At the G₀W₀@r2SCAN (with r2SCAN's spin-orbit coupling added) level, rhombohedral MgHgO2 (R-3m) shows a minimum vertical band gap from one-shot GW with spin-orbit coupling of 3.98 eV and a computed offset of the smallest direct gap above the band gap in G0W0 with SOC of 0.55 eV. At the G₀W₀@r2SCAN (with r2SCAN's spin-orbit coupling added) level, rhombohedral Zn4SeS3 (R3m) shows a minimum vertical band gap from one-shot GW with spin-orbit coupling of 2.99 eV and a computed offset of the smallest direct gap above the band gap in G0W0 with SOC of 0.00 eV.